DFT results

1. BN [F-43m], C on N's site next to Si on B's site, charge +1, spin 1/2, about C3v symmetry, nucleus: B with 4 N at 1.56 Å, 2.83 Å from the atom with the most spin, mean of 3 alike: DD-PBE0 on HSE06 geometries (remark: probably depends on the cell's size) a_iso(¹¹B) -4.94 MHz, dipolar hyperfine coupling T of ¹¹B (A∥ = a_iso + 2T) 0.39 MHz, boron-11 quadrupole coupling constant (QCC) 0.04 MHz, spin density integrated over the atom's Voronoi cell -0.003 electrons